DFT results

Compound & Space group & Functional & c33 [GPa] & c44 [GPa] & Hill-averaged Poisson ratio & Longitudinal sound velocity v_l (polycrystalline) [km/s] & Transverse acoustic velocity v_T in polycrystalline form [km/s] & θ_D^el [K] \\
\hline
tetragonal Ba₂AgO₄ & I4/mmm & HSE06 hybrid DFT & 183.6 & 40.62 & 0.282 & 5.022 & 2.766 & 364.0 \\